compound & space group & system & method & remark & result \\
\hline
S substituting for Sc at the coincidence interface of Al$_{3}$Sc(111) with Ti-terminated TiN(111) & - & Sc-site substitutional solute 0.6 Å off the interface plane, 1 solute per 0.87 nm², 1:4 surface-cell ratio, 0° in-plane rotation, TiN under -3.4% and -3.4% strain & r²SCAN & not checked against measurements; an idealized interface, with no sites tried inside the TiN & segregation energy from a substitutional site in bulk Al3Sc (negative if bound) -2.22 eV \\
single Hf atom on freestanding pristine monolayer 1T-SnS$_{2}$ & - & at the transition state for crossing the sheet & r2SCAN+rVV10 & - & deformation energy of the sheet 7.02 eV \\
amorphous InGa$_{3}$Zn$_{2}$O$_{8}$ with an amorphous HfO$_{2}$ overlayer & - & Zn atom (bonded to 1 F at 1.96 Å and 3 O at 2.02 to 2.04 Å; bonded to the added F; 2.3 Å into the amorphous InGa3Zn2O8 from the interface) at an O vacancy with added F (charge +1; 0.8 Å into the amorphous InGa3Zn2O8 from the interface) in a stack & HSE06 ΔSCF & atoms' shifts narrowly missed their lab check; one small model of the interface; includes a wider rearrangement of the stack & core-level Zn 2p binding-energy shift (relative to the same atom without the defect) 0.74 eV \\
orthorhombic BaAu & Pnma, No. 62 & r²SCAN geometry, b < c < a setting & HSE06 & - & mean Fermi velocity 5.01 ×10⁵ m/s \\
HfF$_{4}$ in amorphous form & - & top Hf atom (originally bonded to 6 F) carrying 1 NH3, 1.39 nm^2 surface supercell & r2SCAN+rVV10 & one site of one small amorphous model & Bader charge of the Hf atom 2.87 e; total Bader charge of the ligands 0.14 e; outward displacement of the Hf atom -0.05 Å; length of the Hf atom's shortest bond to the surface 2.09 Å; number of the Hf atom's remaining bonds to the surface 4 \\
wurtzite GaN & P6$_{3}$mc, No. 186 & interstitial W atom (W$_{\mathrm{i}}$), charge +3, spin 1/2, about Cs symmetry, nucleus: Ga with 4 N at 1.90 to 1.97 Å, 2.95 Å from the atom with the most spin, mean of 2 alike & HSE06 & - & quadrupole coupling eQVzz/h of ⁶⁹Ga -24.3 MHz; field-gradient asymmetry η 0.88; net spin on the atom (in its Voronoi cell) 0.011 electrons; net s spin on the atom (in its PAW sphere) 0.006 electrons; net p spin on the atom (in its PAW sphere) 0.004 electrons; net d spin on the atom (in its PAW sphere) 0.004 electrons \\
aqueous cleavage of the Ge-O bond of Ge(OH)3-OSiH3 (a cluster model of SiGe's oxide) by H2O2 (keeping its O-O bond) & - & 3 additional explicit water molecules, 1 M etchant, associative mechanism & ωB97M-V/SMD//B3LYP-D4 & this method missed its lab check; the change with temperature is unreliable & Gibbs energy barrier at 80 °C (largest rise from the reactants or any minimum reached first) 82.9 kJ/mol; log10 of the Eyring rate per bond in s⁻¹ (80 °C, 1 mol/L of etchant) 0.6 \\
bare Pt(111) & - & inhibitor layer of (dimethylamino)trimethylsilane (bound by SiMe3(NMe2) → SiC5H14N* + ½ H2), 1.67 nm² cell & r2SCAN+rVV10 & this method missed its lab check on layers' densities and losses & reaction energy per added molecule (from 0 to 0.6 per nm²) -1.57 eV; reaction energy per added molecule (from 0.6 to 1.2 per nm²) -1.35 eV; reaction energy per added molecule (from 1.2 to 1.8 per nm²) -1.21 eV; reaction energy per added molecule (from 1.8 to 2.4 per nm²) 0.07 eV \\
gaseous AlMe2(NH3) & - & name: amminedimethylaluminium & binary-encounter-Bethe (BEB) theory on Hartree-Fock orbitals with an ωB97M-V threshold & not checked against measurements & total electron-impact ionization cross section at 8 eV 0.988 Å²; total electron-impact ionization cross section at 10 eV 1.67 Å²; total electron-impact ionization cross section at 12 eV 2.47 Å²; total electron-impact ionization cross section at 15 eV 3.98 Å²; total electron-impact ionization cross section at 20 eV 6.79 Å²; total electron-impact ionization cross section at 30 eV 10.5 Å² \\
HCl adsorbed on bare α-MoO3(010) & - & coverage 0.77 per nm², intact & r2SCAN+rVV10 & - & shortest hydrogen bond (Cl-H···O, from the adsorbate's H to the acceptor) 2.19 Å; largest change in Cl-H bond length on adsorption 0.005 Å \\
Al(N(CH3)2)(dmap) adsorbed on Al-terminated θ-CuAl2(001) & - & dmap: 1-dimethylamino-2-propoxide & optB88-vdW//rev-vdW-DF2 & the same calculation in rev-vdW-DF2 missed its lab check & formation energy (against Al(s), CH4(g), H2O(g), NH3(g) and H2(g)) 2.56 eV \\
α-cristobalite SiO$_{2}$(101) with a single-silanol density of 4.9 nm⁻² & - & band of the O-H stretch of OH bonded to Si (3 modes per cell) at the reacting site before the step O-H* + HfCl4 → O-HfCl3* + HCl, supercell cross-section 1.6 nm² & rev-vdW-DF2 & not checked against measurements & infrared intensity (per cell, field normal to the surface) 8.3 km/mol \\